formula & symmetry & functional & electron effective mass along [010] [mₑ] & electron effective mass in a direction tilted 2 degrees from the c axis [mₑ] & m_n* at 2° to the bc-plane normal [mₑ] \\
\hline
CsLiSrBr4 & P21/m & r2SCAN+rVV10 & 0.35 & 0.36 & 0.43 \\